Simulation summary

We ran r2SCAN+rVV10 on a gain peak (mostly the Si-H stretch of SiH2 bonded to Cl and Ge) in the infrared difference spectrum (after less before, reacting groups only, field normal to the surface, 20 cm-1 line width) of the step SiH2Cl2(g) → SiH2Cl* + Cl* (at neighbouring atoms of two dimers in one row (bare Ge and bare Ge)) on (001) face of silicon (2×1 structure, rest of the surface covered with H) (2.4 nm² per periodic cell) (remark: not checked against measurements; this method's intensities are noisy on Si and Ge, and weak ones by twofold or more; the product may have lower forms) and found that its IR intensity increase ΔI per cell, as one line of the same peak height is 28 km/mol.
When gaseous AsMe2(hmds) (hmds: bis(trimethylsilyl)amido) is calculated with PBE0-D3(BJ), the magnitude of the dipole moment is 0.86 D, the HOMO energy, E_HOMO is -6.56 eV, the theoretical E_gap (HOMO-LUMO) is 6.28 eV, the E_ZPVE is 797.0 kJ mol⁻¹, the absolute entropy at 298 K (standard state) is 620 J/(mol K) and the harmonic wavenumber of the strongest infrared band is 974 cm^-1.
When vacancy-mediated Pt diffusion in TiC (space group Fm-3m) (C-site substitutional–vacancy pair, vacancy also on the C site) is calculated with optB86b-vdW on r2SCAN geometries (remark: not checked against measurements; activation energies built on it missed their lab check), the 3D migration barrier is 2.76 eV and the energy of the highest solute–vacancy exchange transition state above the lowest-energy solute–vacancy pair is 0.85 eV.
When the gas-phase reaction Te(NiPr2)2 → Te(NHiPr)(NiPr2) + propene is calculated with PBE0-D3(BJ) (remark: not checked against measurements), the heat of reaction at 298 K (ΔH, negative if exothermic) is 70.6 kJ mol⁻¹ and the reaction entropy at 298 K and 1 bar is 196 J/(mol K).